1. hydroxylated α-Al$_{2}$O$_{3}$(0001) surface with 15.3 bridging OH groups per nm², adsorbed product of the step O-AlCl2* + H2O → O-AlCl(OH)* + HCl (earlier: AlCl3 monomer binds at O-H and loses Cl as HCl), at a coverage of 0.73/nm²: r2SCAN on r2SCAN+rVV10 geometries (remark: the product may have lower forms) adsorbate-induced VL shift vs. the surface before adsorption 0.99 eV